{"compound": "a bilayer of α-In2Se3 (fourfold side down) on α-In2Se3 (fourfold side up) with its upper layer shifted 5/12 of the cell's long diagonal from AcBbA AbBcA stacking", "system": "under a vertical pressure of 2 GPa, sites lettered from the bottom, anions in capitals, AcBbA BcCaB is at 1/3", "method": "r²SCAN+rVV10", "remark": "not checked against measurements; a layer's own planes slip at some shifts, so it may keep its form only by symmetry", "energy (enthalpy) relative to AcBbA BcCaB stacking [meV per unit cell]": 15.25, "interlayer spacing between the facing atomic planes [Å]": 2.851, "electrostatic potential step (vacuum above minus below) [mV]": 23.1}